When SnGeSi2O8 [P1] (-0.5% biaxial strain in the (001) plane) is calculated with DFT-PBE (remark: doubtful), the harmonic mean of the directional hole effective masses is 3.530 m0.